Computed values

Experiment gives PbI2 (P-3m1) a band gap of 2.32 eV (298 K, direct).
Task: estimate the rev-vdW-DF2 result for 6R-PbI2.
Answer: computed bandgap 2.23 eV

Task: estimate the HSE06 result for Cs3TlF4 [Pm-3m].
Answer: computed bandgap 5.34 eV